DFT results

crystal; symmetry; case; method; remark; result
AlSiCN; P3m1, #156; +2.4% biaxial strain in the (0001) plane; GGA-PBEsol; -; static εr 10.4
CsNaZnS2; I-4m2, #119; -; r²SCAN; doubtful; hole effective mass (harmonic mean over directions) 0.976 mₑ
BaBiO2I; I4mm, #107; +2.25% shear strain between [100] and [001]; r²SCAN; -; "min. optical phonon freq. at Γ (imag. as negative) 52.80 1/cm; average ε∞ 5.093; long-wavelength refractive index n∞ averaged over polarisation directions 2.257"
MgSc3O; Pm-3m; -; GGA-PBEsol; -; average volume per atom 17.5 Å3/atom